HSE06 predicts that UOsB4 [Cmmm, orthorhombic] has a density of states within about 0.4 eV of the Fermi level of 0.338 states/eV per atom.

r2SCAN gives Hf3Co2Ni2Si5 [Pmm2] (at 8 GPa) a density of states within about 0.4 eV of the Fermi level of 0.535 states/eV per atom.

HLE17 gives TaWV2Se8 [Imm2] (no spin) a density of states within about 0.4 eV of the Fermi level of 0.676 states/eV per atom.

WC predicts that BaSrCa2Zn4Ge4 [C2/m] has a density of states within about 0.4 eV of the Fermi level of 0.266 states/eV per atom.

PBEsol predicts that Nb3VS8 [P-6m2, hexagonal] has a density of states within about 0.4 eV of the Fermi level of 0.661 states/eV per atom, a spin polarisation near the Fermi level of -6.13 % and a largest spin moment on one atom of 0.938 μB.

HSE06 gives HfTiAsSb [P3m1, trigonal] (P3m1 order with 12% unlike pairs) a density of states within about 0.4 eV of the Fermi level of 0.420 states/eV per atom.

MS2 gives TiNbSi4 [C2/m, monoclinic] (-1.5% biaxial strain in the (001) plane) a density of states within about 0.4 eV of the Fermi level of 0.385 states/eV per atom.

r²SCAN+rVV10 gives NbTe2 [P63/mmc, hexagonal] a density of states within about 0.4 eV of the Fermi level of 0.640 states/eV per atom.

PBEsol gives In2Al4N3As3 [P3m1] a density of states within about 0.4 eV of the Fermi level of 0.120 states/eV per atom.

r²SCAN+D3(BJ) gives TaSn2Pt2Se10 [P-3m1, trigonal] (-0.8% uniaxial strain along [1-100]) a density of states within about 0.4 eV of the Fermi level of 0.191 states/eV per atom, an energy relative to the unstrained cell of 0.522 meV/atom and a uniaxial stress, positive in tension of -0.926 GPa.

rVV10 gives VMoS4 [C2/m] a density of states within about 0.4 eV of the Fermi level of 0.579 states/eV per atom.

r2SCAN predicts that Zr2PtNiSi4 [Cmc21] has a density of states within about 0.4 eV of the Fermi level of 0.457 states/eV per atom.

LAK gives ZrPtGe [Pnma] (-1% biaxial strain in the (001) plane) a density of states within about 0.4 eV of the Fermi level of 0.224 states/eV per atom.

HISS predicts that Ta3ReS6Se2 [Imm2, orthorhombic] (-1.5% biaxial strain in the (010) plane) has a density of states within about 0.4 eV of the Fermi level of 0.263 states/eV per atom.

optPBE-vdW predicts that Nb3Co2Rh [Cm, monoclinic] (at 3 GPa) has a density of states within about 0.4 eV of the Fermi level of 1.114 states/eV per atom.

LAK predicts that WSiO4 [Pmmm, orthorhombic] (Pmm2 order with 50% unlike pairs) has a density of states within about 0.4 eV of the Fermi level of 0.287 states/eV per atom.

HSE06+D3(BJ) gives P [Pa-3] (at 1.5 GPa) (remark: doubtful) a density of states within about 0.4 eV of the Fermi level of 0.241 states/eV per atom.

AM05 predicts that IrRhZnAl [P42/mmc, tetragonal] (remark: doubtful) has a density of states within about 0.4 eV of the Fermi level of 0.351 states/eV per atom.

TM predicts that FeNi9Pd2 [P4/mmm, tetragonal] has a density of states within about 0.4 eV of the Fermi level of 1.072 states/eV per atom, a spin polarisation near the Fermi level of -65.75 % and a largest spin moment on one atom of 2.910 μB.

optPBE-vdW predicts that Nb7C2N5 [Immm, orthorhombic] (Immm order with 48% unlike pairs) has a density of states within about 0.4 eV of the Fermi level of 0.464 states/eV per atom.

TM gives PtSe2O6F2 [P-3, trigonal] (on the lattice of PtS2O6F2) a density of states within about 0.4 eV of the Fermi level of 0.380 states/eV per atom.

PBEsol gives Mn2Hf2CSi2 [I4/mmm] (spins alternating (001) planes) a density of states within about 0.4 eV of the Fermi level of 0.665 states/eV per atom, a largest spin moment on one atom of 0.760 μB and an energy relative to the ferromagnetic start of -1.77 meV per Mn atom.

r2SCAN gives Co5NiS8 [F-43m] a density of states within about 0.4 eV of the Fermi level of 0.583 states/eV per atom.

TM predicts that Ba4Rh2AgAuN2 [P4/mmm] (P4/mmm order with 0% unlike pairs) has a density of states within about 0.4 eV of the Fermi level of 0.428 states/eV per atom.

r2SCAN predicts that CrGa [Pm-3m, cubic] (+1.6% uniaxial strain along [111], other dimensions held) has a density of states within about 0.4 eV of the Fermi level of 0.354 states/eV per atom, a largest spin moment on one atom of 3.687 μB, an energy relative to the unstrained cell of 2.210 meV/atom and a uniaxial stress, positive in tension of 3.034 GPa.

LDA predicts that Fe3Al2Si4 [Cmcm] has a density of states within about 0.4 eV of the Fermi level of 0.308 states/eV per atom.

PBEsol predicts that Pd4Cu3Ga [Cmmm, orthorhombic] (Cmmm order with 33% unlike pairs) has a density of states within about 0.4 eV of the Fermi level of 0.265 states/eV per atom and an energy relative to the I4/mmm order of 12.79 meV/atom.

PBEsol predicts that SrMnNiGe2 [C2, monoclinic] has a density of states within about 0.4 eV of the Fermi level of 0.659 states/eV per atom, a spin polarisation near the Fermi level of -11.40 %, a largest spin moment on one atom of 2.224 μB and an energy relative to the I-4m2 order of 12.10 meV/atom.

SCAN+rVV10 predicts that Sc3YN2 [P63/mmc] (+2.4% biaxial strain in the (0001) plane) has a density of states within about 0.4 eV of the Fermi level of 0.771 states/eV per atom.

PBEsol predicts that Zr2CrMnCo2 [Cmcm] (+3% biaxial strain in the (100) plane, other dimensions held) (remark: doubtful) has a density of states within about 0.4 eV of the Fermi level of 1.233 states/eV per atom, a spin polarisation near the Fermi level of -7.69 %, a largest spin moment on one atom of 1.919 μB, an energy relative to the unstrained cell of 30.32 meV/atom and a mean in-plane stress, positive in tension of 10.97 GPa.

HSE06 predicts that Nb4W2Si3Ge [Cm, monoclinic] has a density of states within about 0.4 eV of the Fermi level of 0.456 states/eV per atom.

BLYP predicts that Re2Co3Zn [P-3m1] has a density of states within about 0.4 eV of the Fermi level of 1.217 states/eV per atom, a spin polarisation near the Fermi level of -23.25 % and a largest spin moment on one atom of 1.286 μB.